Computed values

rev-vdW-DF2//r2SCAN+rVV10 predicts that the reaction O-WCl4* + H2 → O-WHCl3* + HCl (co-reactant's ligand exchange; following O-H* + WCl5 → O-WCl4* + HCl; the grafted W is bonded to one O and one OH of the surface) on α-cristobalite SiO2(101) with 4.9 single silanols per nm² (1.63 nm² cell) (remark: r2SCAN+rVV10 missed its lab check on barriers) has a transition-state energy relative to the adsorbed state of 1.08 eV, an ETS relative to separated reactants of 1.00 eV, an Eb,rev referenced to the adsorbed products of 0.18 eV and an overall activation energy, largest rise from any state to a later one, with desorption included of 1.13 eV.